AuRuC2O6 in R-3 | DFT-LDA | V/N 10.3 Å^3/atom
ordered Ge0.5Si0.5O2 in P2_1, at a pressure of 2 GPa | CHGNet 0.3.0 (machine-learned potential) | V/N 14.8 Å^3/atom
InGa2As3 in Imm2, at a pressure of 1 GPa | r2SCAN meta-GGA | V/N 24.2 Å^3/atom
ordered Sn0.5Ge0.5 in I-4m2, under biaxial strain of -0.5% in the (110) plane | PET-OMAD-S (machine-learned potential) | V/N 22.4 Å^3/atom